Calculated properties

V12Ga3Ge (011) in No. 47 / r2SCAN meta-GGA / specific surface energy 2.25 J m-2
Th5Pd2 in C2/c, (11-1) surface / r2SCAN meta-GGA / specific surface energy 1.17 J m-2
Sc3PdAl3Si2 in P-62m, (20-21) surface / r2SCAN+rVV10 / specific surface energy 1.69 J m-2
Cs2WSe4 in Pnma, (100) surface / r2SCAN+rVV10 / specific surface energy 0.24 J m-2
Al2TeSe2 in Cc, (010) surface / r2SCAN meta-GGA / specific surface energy 0.33 J m-2
FeVTe2 (20-21) in No. 164 / r2SCAN meta-GGA (remark: perhaps lowered by a distortion) / specific surface energy 0.48 J m-2
CaNiGa4 (021) in No. 63, ISPIN = 1 / r2SCAN meta-GGA / specific surface energy 1.09 J m-2
chalcopyrite BeSnP2 (211) / r2SCAN+rVV10 (remark: may be polar) / specific surface energy 1.22 J m-2
Ta4AlC3 MAX phase (10-11) / DFT (PBEsol) / specific surface energy 2.65 J m-2
monoclinic copper germanium sulfide (010) / r2SCAN+rVV10 / specific surface energy 0.65 J m-2
DyPdSn in Pnma, (201) surface / r2SCAN meta-GGA / specific surface energy 1.23 J m-2
MgHgSn2As4 in I-4, (121) surface / r2SCAN+rVV10 / specific surface energy 0.67 J m-2
AgZnInTe3 (105) in No. 122 / r2SCAN+rVV10 (remark: perhaps lowered by a distortion) / specific surface energy 0.43 J m-2
Ce3Rh4 (01-12) in No. 148 / r2SCAN meta-GGA / specific surface energy 1.16 J m-2
Fe5Ni3 (111) in No. 123 / r2SCAN meta-GGA / specific surface energy 2.52 J m-2
Mn2Fe3Al4 (0001) in No. 164 / r2SCAN meta-GGA / specific surface energy 1.86 J m-2